Simulation summary

r2SCAN+rVV10 gives the WO3(001) (P4/nmm)/HfSe3(001) (P21/m) interface a W_sep of 0.21 J/m², a shortest distance across the interface of 3.08 Å and an interfacial dipole energy of 0.78 eV.

r2SCAN predicts that Zn in place of Ga at the interface of Al(001) on GaAs(001), ending in As (1.56×10¹⁴ per cm²) (remark: an idealized interface; this method failed its lab check on Si and Ge) has an electron Schottky barrier height of 0.91 eV and a hole Schottky barrier height of 0.05 eV.

r2SCAN+rVV10 with HSE06 band edges gives ZrO2(110) (P21/c) on a Ba3W2O9(11-20) (R-3c) substrate a VBO (film relative to the substrate) of 0.13 eV and a CBO (film relative to the substrate) of 0.41 eV.

r2SCAN+rVV10 with HSE06 band edges gives Al4C3(0001) (R-3m) on a ZnO(0001)A (P63mc) substrate a VBO (film relative to the substrate) of 1.96 eV and a CBO (film relative to the substrate) of 1.58 eV.

r2SCAN+rVV10 predicts that the Ba2BiSbO6(11-20) (R-3)/PtAs2(110) (Pa-3) interface has a W_sep of 1.04 J/m², a shortest distance across the interface of 1.79 Å and an interfacial dipole energy of -0.55 eV.

r2SCAN+rVV10 predicts that the GeO2(101) (P42/mnm)/Ca2SnO4(111) (Pbam) interface has a W_sep of 1.41 J/m², a shortest distance across the interface of 1.88 Å and an interfacial dipole energy of 2.48 eV.

r2SCAN with HSE06 band edges predicts that Ni2Si on InP(110) (remark: this method failed a lab check: a barrier's change between two contacts on one III–V crystal; this method failed a lab check: a barrier's change between two nitrides or other such compounds on Si or Ge) has an electron barrier height of 0.21 eV and a hole barrier height of 1.13 eV.

r2SCAN+rVV10 gives the Rh(001)/GeO2(0001) (quartz structure) interface a film–substrate separation of 2.78 Å.

r2SCAN+rVV10 with HSE06 band edges predicts that monolayer α-In2Se3 (tetrahedral In down) on Tl(0001) (remark: this method failed a lab check: a barrier's change between two contacts, against spectra) has an electron barrier height of 0.043 eV and a hole barrier height of 1.495 eV.

r2SCAN predicts that NiSb/H-terminated diamond(111) has an interface energy E_int of -0.52 J/m².

r2SCAN+rVV10 gives the Ce(111)/B-terminated TiB2(0001) (aluminium diboride type) interface a W_sep of 4.94 J/m², a min(W_sep, 2γ_metal) of 2.87 J/m², a contact angle (CA) of 0 ° and a film–substrate separation of 2.02 Å.

r2SCAN with HSE06 band edges predicts that VPt on c-BN(110) (remark: this method failed its lab check) has an electron barrier height of 3.16 eV and a hole barrier height of 2.62 eV.

r2SCAN predicts that BePd on InAlAs2(001) has an interface energy E_int of 0.59 J/m².

r2SCAN+rVV10 gives Pnma YScO3(110) on P63/mmc BaNiO3(10-10) a W_sep of 1.13 J/m², a shortest distance across the interface of 2.35 Å and an interfacial dipole energy of 1.03 eV.

r2SCAN gives Mo3Si/3C-SiC(001) an interface energy E_int of 2.53 J/m².

HSE06 with spin–orbit coupling predicts that the MgS0.375Se0.0625Te0.5625/Zn0.0625Cd0.9375Se0.75Te0.25 heterojunction on a (001) GaSb substrate has a CBO (second layer relative to the first layer) of -1.332 eV, a VBO (first layer relative to the second layer) of -0.358 eV, a theoretical Eg(first layer) of 2.870 eV and a theoretical Eg(second layer) of 1.180 eV.